Calculated properties

According to B3LYP-D4/C-PCM, the first transition structure for solution-phase (water) oxidation of the In–As linkage of In(OH)2(H2O)–AsH2, a cluster model of InAs, by H2O2 (6 further explicit waters, etchant at 1 mol/L, multistep oxidation; at this point: In-O forms and 2 H transfers) has a In-As distance (bond to the leaving group) of 2.614 Å, a magnitude of the imaginary frequency of 428 cm-1, a In-O distance (forming bond) of 2.521 Å and an angle between the forming bond and the bond to the leaving group of 169 degrees.